Task: estimate the a photodiode's simulation (drift-diffusion, with HSE06's gap and AMSET on r²SCAN's bands) result for orthorhombic SmScO3 (Pnma).
Answer: bandwidth-efficiency product 0.00 GHz and QE at 266 nm 0.00 %

Task: estimate the a photodiode's simulation (drift-diffusion, with HSE06's gap and AMSET on r²SCAN's bands) result for hexagonal Al3BC3 (P63/mmc).
Answer: bandwidth-efficiency product 0.00 GHz and QE at 670 nm 0.00 %

Q: What does a photodiode's simulation (drift-diffusion, with HSE06's gap and AMSET on r²SCAN's bands) give for orthorhombic BaSiO3?
A: The bandwidth-efficiency product is 0.00 GHz and the QE at 266 nm is 0.00 %.

Task: estimate the a photodiode's simulation (drift-diffusion, with HSE06's gap and AMSET on r²SCAN's bands) result for cubic PtN2 (Pa-3).
Answer: bandwidth-efficiency product 0.00 GHz and QE at 530 nm 0.00 %

Task: estimate the a photodiode's simulation (drift-diffusion, with HSE06's gap and carriers and r²SCAN+rVV10's spectrum) result for monoclinic InSbSe (Pm).
Answer: bandwidth-efficiency product 0.00 GHz and QE at 850 nm 0.00 %

Task: estimate the a photodiode's simulation (drift-diffusion, with HSE06's gap and AMSET on r²SCAN's bands) result for orthorhombic Ba2SiO4 (Pnma).
Answer: bandwidth-efficiency product 0.00 GHz and QE at 248 nm 0.00 %

Q: What does a photodiode's simulation (drift-diffusion, with HSE06's gap and carriers and r²SCAN+rVV10's spectrum) give for orthorhombic Rb2WSe4 (Pnma)?
A: The bandwidth-efficiency product is 0.00 GHz.

Q: What does a photodiode's simulation (drift-diffusion, with HSE06's gap and carriers and r²SCAN's spectrum) give for zinc-blende CdS (F-43m)?
A: The bandwidth-efficiency product is 0.00 GHz and the QE at 850 nm is 0.00 %.